First-principles data

Within r2SCAN meta-GGA, EuIn₄Ir in No. 63 is found to have an absolute value of the spin moment μ_S at the Eu site (SOC included) of 6.78 μB.